Computed values

formula; symmetry; case; method; remark; calculated energy band gap [eV]; lab value
rock-salt NaF; Fm-3m; -; HSEsol; -; 8.57; band gap 11.5 eV (approximate)
Cd8S7Se; P3m1; -; PBE+D3; -; 0.88; -
TiSnPb2O6; Pmm2; -; HSEsol; -; 3.35; -
Cu2CN2; I4/mmm; under biaxial strain of -2.25% in the (100) plane, other dimensions fixed; B3LYP; -; 2.09; -
alpha-NaFeO2-type HfSrN2; R-3m; -; LDA; doubtful: the gap is so narrow that the bands may be crossed or inverted; 0.09; -
Ti2ZrHfO8; C2/m; -; GLLB-SC; -; 4.17; -
Mo2SSe3; P-3m1; -; HSE06@PBE; -; 0.88; -
anatase-type ZrO2; I41/amd; -; HSE06@PBE; -; 5.89; ZrO2 (phase not stated): band gap 5.8 eV (indirect)
InTlCs2F6; Fm-3m; -; PBEsol; -; 3.84; -
Pt6FeMn; I4/mmm; -; PBEsol; -; 0.00; -
NbTaNa2O6; R-3; -; MS2; -; 2.51; -
SbBPAs; R3m; -; LDA; -; 0.00; -
MgSeO4; Cmcm; lattice fixed to that of MgCrO4; PBEsol; -; 2.92; -
WNbSe2Te2; P3m1; under biaxial strain of +3% in the (0001) plane, other dimensions fixed; optB88-vdW; -; 0.00; -
Sn2GeTe3S2Se; P3m1; -; LDA; -; 0.00; -
AlB2-type VB2; -; ε_[1-100] = +1.6%, uniaxial; PBE; -; 0.00; unstrained VB2 (P6/mmm): band gap 0 eV (a metal, no gap)